Computed values

[PBEsol] Al2BN3 (P3m1), at 6 GPa: volume = 8.8 Å³/atom